Formula & Space group & Case & Method & Remark & Result \\
\hline
a-InGaZnO₄ (6.9 OH/nm²) & - & reaction [C4H9S]* + Hf(NMe2)4 → NMe2* + [C4H9S]Hf(NMe2)3 (Hf(NMe2)4 = tetrakis(dimethylamido)hafnium) at a full inhibitor layer of butanethiol (bound by BuSH + OH* → C4H9S* + H2O; 5.2 per nm²), in-plane cell area 1.16 nm² & r2SCAN+rVV10 & not checked against measurements; one patch of a glass that a learned potential made; the separated products may be too high; the slab has a lower form & reaction energy (from the separated reactants to the separated products) 1.03 eV \\
beta-gallia & - & tellurium replacing oxygen (Te(O)), 3-coordinate O site, mean O–Ga bond length 1.91 Å, spin-only moments 1 μB (charge +1) and 0 μB (charge 0) & r2SCAN & one charge is never the lowest (negative U); this method missed its lab check & transition level above valence band (+1/0) 1.37 eV; transition level below conduction band (+1/0) 1.65 eV \\
amorphous SiO2 with 4.1 OH per nm² & - & reaction O-H* + HfCp(NMe2)3 → O-Hf(C5H5)(NMe2)2* + HNMe2 (HfCp(NMe2)3 = (cyclopentadienyl)tris(dimethylamido)hafnium) at a full inhibitor layer of trimethoxy(propyl)silane (bound by Si(nPr)(OMe)3 + H* → SiC5H13O2* + CH4O; 2.8 per nm²), 1.45 nm² cell, gas at 10 Pa & transition-state theory on ωB97M-V//r2SCAN+rVV10 & not checked against measurements; a higher saddle may lie on the way; a spectator ligand has slipped on or left its metal; no saddle was found; one patch of a glass that a learned potential made; the products lie above the transition state; the slab has a lower form; with estimated vibrations & log10 of the net rate per site in s⁻¹, ignoring competing reactions (150 °C) -29.2; log10 of the net rate per site in s⁻¹, ignoring competing reactions (250 °C) -24.4; log10 of the net rate per site in s⁻¹, ignoring competing reactions (350 °C) -21.1 \\
monoclinic hafnium dioxide & P2₁/c & molybdenum replacing hafnium (Mo(Hf)), charge -1, spin 3/2, about C1 symmetry, nucleus: O with 2 Hf at 2.02 to 2.10 Å and 1 Mo at 2.11 Å, 2.11 Å from the atom with the most spin & r2SCAN on HSE06 geometries & - & quadrupole coupling eQVzz/h of ¹⁷O -1.94 MHz; net spin on the atom (in its Voronoi cell) 0.073 electrons \\
B-substituted wurtzite GaN (16.7% cation-site substitution) & - & (0001) film, +2% epitaxial strain, one Ga₄₀B₈N₄₈ SQS supercell, single-domain state & r2SCAN+rVV10 & this method missed its lab check & piezoelectric constant d33,f of a clamped film (along its normal) 2.33 pm/V \\
reaction chain-C6* → CCCCC* + C* on Al/Co-terminated CoAl(110) & - & chain-C6: a chain of bare carbon atoms & RPBE//rev-vdW-DF2 & not checked against measurements & reaction energy (each species adsorbed separately) 0.40 eV \\
diamond cubic silicon & - & antimony-selenium pair (Sb(Si)–Se(Si)), charge +1, atom: Se with 3 Si at 2.40 Å, part of the defect & PBEsol ΔSCF on r2SCAN geometries & such values missed their lab check, which had only other elements; one k-point can split like atoms by about 0.3 eV; less sure, as charge may have moved towards the hole & core-level Se 3d binding-energy shift (relative to Se on Si's site at charge 0) 0.06 eV \\
zircon-type hafnium orthosilicate & - & oxygen divacancy (V(O)–V(O)), charge +1, spin 1/2, about C2v symmetry, nucleus: Si with 4 O at 1.62 to 1.65 Å, 5.43 Å from the atom with the most spin, mean of 2 alike & r2SCAN on HSE06 geometries & - & net spin on the atom (in its Voronoi cell) 0.003 electrons \\
CN on N-terminated ε-TaN(101̄1) & - & - & rev-vdW-DF2 & - & shortest bond from adsorbate C to surface Ta 2.12 Å; shortest bond from adsorbate N to surface Ta 2.13 Å; C-N bond length within the adsorbate 1.28 Å \\
clean W(110) & - & C atom (in CH3; bonded to 3 H, and to 3 W of the surface) of the adsorbed product of the step SiMe3* → SiMe2* + Me* (earlier: SiMe3(NMe2) dissociates at its bond to NMe2), coverage = 0.88/nm2 & PBEsol ΔSCF on r2SCAN+rVV10 geometries & its lab check passed, but had no case like this; the product may have lower forms & core-level C 1s binding energy (from the Fermi level, calibrated to one measured line) 284.64 eV \\
cubic zinc telluride & - & antimony replacing tellurium (Sb(Te)), Δμi = 0 for all elements, relative to the elemental phases & HSE06 & not checked against measurements & formation energy with Fermi level in mid gap 1.20 eV; most stable charge with Fermi level in mid gap -1 e; formation energy with Fermi level at valence band top (charge -1) 2.36 eV \\
gas-phase dissociative electron attachment e⁻ + BBr3(PMe3) → BBr2(PMe3)⁻ + Br & - & - & r2SCAN-D4//ωB97X-D3(BJ) & not checked against measurements & thermochemical threshold energy at 0 K 3.46 eV \\
TiO₂/ZrO₂ superlattice (rutile phase, (100) stacking) & - & 2 then 2 cation planes per repeat, zero-stress cell, Pc (No. 7), axes as in ideal rutile & PBEsol & the same calculation in r2SCAN+rVV10 missed its lab check; the cell is polar, so this may be a frozen ferroelectric's response; undoped rutile TiO2 comes out much too soft & soft-mode frequency along a 177 cm-1; soft-mode frequency along b 161 cm-1; soft-mode frequency along c 235 cm-1; soft-mode share of the ionic permittivity along a 0.31; soft-mode share of the ionic permittivity along b 0.16; soft-mode share of the ionic permittivity along c 0.12 \\
zinc-blende indium(III) phosphide & F4̄3m & indium–phosphorus divacancy (V(In)–V(P)), charge -1, spin 1/2, about C3v symmetry, nucleus: P with 4 In at 2.53 to 2.61 Å, 2.53 Å from the atom with the most spin, mean of 6 alike & r2SCAN on HSE06 geometries & this charge is never the stable one; the isotropic part lacks core polarization & isotropic ³¹P hyperfine coupling a 15.8 MHz; axial ³¹P hyperfine coupling b (A∥ = a + 2b) 6.29 MHz \\
RhIn3 & P42/mnm & r2SCAN structure & r2SCAN & - & mean Fermi velocity 5.62 ×10⁵ m/s \\
one Cl atom replacing one O atom in amorphous In-Ga-Zn oxide (In:Ga:Zn atomic ratio 1:3:6) & - & O site, original bond lengths 1.83 Å (Ga) and 1.94, 1.94, 2.40 Å (Zn), Fermi energy at the CBM, relative to ½Cl₂ and ½O₂ & HISS & a learned potential made the glass; not checked against measurements; one site in one model & formation energy (charge +1) 2.84 eV \\
an isolated pair of neutral N and I atoms & - & lowest electronic state found, the interaction energy over the bare nuclei's repulsion & scalar-relativistic r2SCAN & not checked against measurements & screening function (1.1 Å apart) 0.00871; screening function (1.2 Å apart) 0.00554; screening function (1.3 Å apart) 0.00330; screening function (1.4 Å apart) 0.00176; screening function (1.5 Å apart) 0.000725; screening function (1.6 Å apart) 4.48e-05 \\
FeB-type titanium monoboride & - & - & TASK & not checked against measurements & product ρλ of resistivity and mean free path (constant mean free path, along a) 18.4 ×10⁻¹⁶ Ω m²; product ρλ of resistivity and mean free path (constant mean free path, along b) 6.03 ×10⁻¹⁶ Ω m²; product ρλ of resistivity and mean free path (constant mean free path, along c) 15.5 ×10⁻¹⁶ Ω m²; product ρλ of resistivity and mean free path (constant mean free path, averaged over directions) 10.5 ×10⁻¹⁶ Ω m² \\
third transition state in the aqueous oxidation of the Si-H bond of Si(SiH3)(NH2)(OH)-H (a cluster model of silicon with nitrogen) by H2O2 & - & 3 further explicit waters, etchant at 1 mol/L, multistep oxidation; at this point: H-O forms, Si-H breaks, O-O breaks and 2 H transfers & ωB97M-V/SMD//B3LYP-D4 & probably too high, as this functional overestimates saddles with a long O-O bond & Si-H Wiberg bond order (bond to the leaving group) 0.49; intrinsic atomic orbital charge on the central Si 1.28 e; intrinsic atomic orbital charge on the leaving H -0.13 e \\
a-Al₂O₃ (7.2 OH/nm²) & - & F atom (bonded to W; one of 6 alike) of intact adsorbed WF6, coverage = 0.90/nm2 & r2SCAN ΔSCF on r2SCAN+rVV10 geometries & its lab check passed, but had no case like this; one small patch, and a learned potential made the glass; the surface is metastable, as it has a lower form; a bond of the surface opens; less sure, as electrons probably drifted into a level that the hole pulls down & core-level F 1s binding energy (from the vacuum level of the adsorbate-free surface, calibrated to one measured line) 690.94 eV \\
SiGe & F-43m & recoiling Si atom, bonded to 4 Ge, 144-atom cell at 0 K, kicked about 3° off [110], 38° from pointing at a bonded neighbour, on a line that passes 0.2 Å from the Si atom 3.9 Å ahead, one trajectory after a recoil of 20.6 eV & PBEsol on r2SCAN geometries & not checked against measurements & potential energy over the perfect crystal's (at the trajectory's highest frame) 13.24 eV \\
adsorbed layer of Br atoms on Si-terminated Mo₅Si₃(110) & - & slab cell with a surface area of 1.01 nm² & r2SCAN+rVV10//rev-vdW-DF2 & not checked against measurements; the surface itself rearranges & mean formation energy per adsorbate (9.9 per nm², against Br2(g)) -1.38 eV \\
vapor-phase elimination of atomic O from RuO₂Cl₂ to give RuOCl₂ & - & - & PBE0-D3(BJ)//ωB97X-D3(BJ) & not checked against measurements; a ground state's spin is unsure & bond dissociation energy at 0 K 3.60 eV \\
the reaction SiCl* + H* → HCl* + Si* on Ir(111) & - & - & harmonic transition-state theory on optB88-vdW//rev-vdW-DF2 & the same calculation in rev-vdW-DF2 missed its lab check on barriers & log10 of the forward rate constant in s⁻¹ (200 °C, per site at unit coverages) -5.6; log10 of the forward rate constant in s⁻¹ (300 °C, per site at unit coverages) -2.3; log10 of the forward rate constant in s⁻¹ (400 °C, per site at unit coverages) 0.0; log10 of the backward rate constant in s⁻¹ (300 °C, per site at unit coverages) 11.1 \\